First-principles data

1. CaIrAl6 (P4/mmm): HSE06 D(E) averaged from about 0.4 eV below to about 0.4 eV above E_F 0.297 states/eV per atom
2. Sc2PdAu (P4/mmm), neutral Pd vacancy, 32-atom cell: HISS D(E) averaged from about 0.4 eV below to about 0.4 eV above E_F 0.497 states/eV per atom
3. CaMo2O4 (Cmcm): HSE06 D(E) averaged from about 0.4 eV below to about 0.4 eV above E_F 0.179 states/eV per atom
4. CuGa4Pd3Y2 (P-4m2): PBEsol D(E) averaged from about 0.4 eV below to about 0.4 eV above E_F 0.555 states/eV per atom
5. Nb2S5Te3W2 (P3m1): r2SCAN D(E) averaged from about 0.4 eV below to about 0.4 eV above E_F 0.454 states/eV per atom
6. TaMoN (P4/nmm): r²SCAN+SOC D(E) averaged from about 0.4 eV below to about 0.4 eV above E_F 0.260 states/eV per atom
7. GaHfSiZr3 (C2): r2SCAN D(E) averaged from about 0.4 eV below to about 0.4 eV above E_F 0.744 states/eV per atom, polycrystalline shear modulus in the Voigt-Reuss-Hill approximation 80.84 GPa, Hill-averaged Young's modulus 199.1 GPa, energy relative to the composition-weighted average of Zr4GaSi and Hf4GaSi in their I422 forms 2.643 meV per atom, VRH Poisson's ratio 0.232, polycrystalline longitudinal sound velocity 5.471 km/s
8. Co8FeNi3 (P-31m), neutral antisite Co on the Ni sublattice (Co_Ni) (site 2 of 2), 36-atom cell: MS0 D(E) averaged from about 0.4 eV below to about 0.4 eV above E_F 0.728 states/eV per atom, degree of spin polarisation around E_F -51.13 %, net spin magnetic moment per cell 55.55 Bohr magnetons, largest on-site spin moment 2.800 Bohr magnetons